First-principles data

MgZn2CdS2Se2 in Pm was studied in r²SCAN, where its atomic volume equals 23.3 Å^3/atom.
Al4AsSb3 in P-4m2 was studied in r²SCAN, where its heat of formation equals -0.32 eV/atom.
NiAs-type TiAs in P6_3/mmc (pressure: 6 GPa) was studied in DFT-LDA, where its DOS near E_F (about ±0.2 eV) equals 0.755 states/eV per atom and its average Fermi velocity equals 3.219 10⁵ m/s.
CaAl2C2 (calcium aluminum carbide) in P-3m1 was studied in r²SCAN, where its m_h* (harmonic average over directions) equals 0.476 m_0.